Calculated properties

- H3PO4-mediated hydrolytic B-O cleavage of BF2-OSi(OH)3 (a cluster representing borosilicate glass) in water, associative attack at 1 molar etchant, with 3 more water molecules included explicitly: r²SCAN-D4/SMD//B3LYP-D4 (remark: this method missed its lab check; a deeper minimum may come first, from which it would be higher) overall free-energy barrier ΔG‡ (25 °C, largest climb from the reactants or any earlier minimum) 45.3 kJ mol⁻¹, per-bond log10 TST rate (rate in s⁻¹) for 1 M etchant at T = 25 °C 4.9
- the aqueous cleavage of the Si-Si bond of SiH(SiH3)2-SiH3 (a cluster model of silicon) by HF2⁻, 4 further explicit waters, etchant at 1 mol/L, an alternative to the lowest path found, associative path: LC-ωPBE-D3(BJ)/SMD//B3LYP-D4 (remark: this method missed its lab check; rough, as a constrained structure stands in for a saddle) overall free-energy barrier ΔG‡ (25 °C, largest climb from the reactants or any earlier minimum) 141.6 kJ mol⁻¹
- cleavage of the Ge–O bond by H3PO4 in water for the Ge(OH)F2-OSiH3 cluster model of oxidized SiGe, 3 added explicit waters, c(etchant) = 1 mol/L, associative path instead of the lowest path located: r²SCAN-D4/SMD//B3LYP-D4 (remark: this method missed its lab check) overall free-energy barrier ΔG‡ (25 °C, largest climb from the reactants or any earlier minimum) 43.5 kJ mol⁻¹
- Si-C bond-breaking step in the aqueous etch of Si(OSiH3)2(OH)-CH3 (low-k organosilicate glass cluster model) by two HF, with 3 extra waters treated explicitly, 1 mol L⁻¹ preassembled etchant, via an associative path other than the lowest path identified: LC-ωPBE-D3(BJ)/SMD//B3LYP-D4 (remark: this method missed its lab check) overall free-energy barrier ΔG‡ (25 °C, largest climb from the reactants or any earlier minimum) 182.9 kJ mol⁻¹
- cleavage of the Si–O bond by aqueous F⁻ in the SiH2(GeH3)-OH cluster model of SiGe, associative attack at 1 molar etchant, with 3 more water molecules included explicitly: DLPNO-CCSD(T)/CBS//B3LYP-D4 plus ωB97M-V/SMD solvation (remark: this method missed its lab check; rough, as its top isn't a saddle) overall free-energy barrier ΔG‡ (25 °C, largest climb from the reactants or any earlier minimum) 84.7 kJ mol⁻¹, per-bond log10 TST rate (rate in s⁻¹) for 1 M etchant at T = 25 °C -2.0
- aqueous cleavage of the Si-O bond of Si(OH)-O at a corner of the cube Si8O12, whose other corners bear H (a cluster model of SiO2) by HF with H3O⁺, with 3 extra waters treated explicitly, 1 mol L⁻¹ preassembled etchant, via an associative path other than the lowest path identified: ωB97M-V/C-PCM//B3LYP-D4 (remark: this method missed its lab check) overall free-energy barrier ΔG‡ (25 °C, largest climb from the reactants or any earlier minimum) 82.8 kJ mol⁻¹
- reaction Si(OH)3-H + OH⁻ in water with N(CH3)4⁺, breaking the Si-H bond, associative route in 1 M pre-associated etchant with 3 extra explicit solvent waters: ωB97M-V/SMD//B3LYP-D4 (remark: this method missed its lab check; B3LYP-D4 and ωB97M-V disagree, so the saddle may be misplaced) overall free-energy barrier ΔG‡ (25 °C, largest climb from the reactants or any earlier minimum) 51.3 kJ mol⁻¹, log10 of the Eyring rate constant per bond (s⁻¹) at 25 °C and 1 M preassociated etchant 3.8
- Si-Sn bond oxidation in an aqueous medium with HO2⁻ as the oxidant (SiGeSn represented by a SiF3-SnH3 cluster), 1 M etchant, +3 explicit H2O, multi-step oxidation: LC-ωPBE-D3(BJ)/SMD//B3LYP-D4 (remark: this method missed its lab check) Gibbs free energy barrier at 25 °C (largest rise from the reactants or any preceding minimum, including off-path minima) 59.1 kJ mol⁻¹, per-bond log10 TST rate (rate in s⁻¹) for 1 M etchant at T = 25 °C 2.4